Calculated properties

tetragonal AgBSe2 (space group I-42d, tetragonal) by r²SCAN (remark: without LO-TO splitting) => highest Γ-point phonon frequency 578 1/cm
AgHTe (space group P21/m) by optB88-vdW (remark: without LO-TO splitting) => highest Γ-point phonon frequency 1650 1/cm